Computed values

HSE06 gives In2GaAs3 (C2/m) (+2% biaxial strain in the (001) plane, other dimensions held) a density of states N(E) averaged over approximately E_F ± 0.4 eV of 0.264 states/eV per atom.